Computed values

| compound | system | theory | d_min(Ru–Ru) [Å] | largest bonded Ru–Ru distance [Å] | Ru–C bond length to the adsorbate [Å] |
|---|---|---|---|---|---|
| O(2×2)/Ru(0001) surface with hcp-site O at 1/4 ML coverage | surface Ru atom (bonded to 9 Ru, and to 2 C of the adsorbate; 1.1 Å below the adsorbate-free surface's top heavy atom) beside intact adsorbed C2H4, surface coverage 0.99 nm⁻² | r2SCAN+rVV10 | 2.66 | 2.72 | 2.27 |